Calculations on YNi3Rh2 (space group Cmmm) with r2SCAN yield a reflectance at a wavelength of 450 nm of 63 %, a reflectance at a wavelength of 550 nm of 67 %, a reflectance at a wavelength of 633 nm of 67 % and a reflectance at a wavelength of 650 nm of 67 %.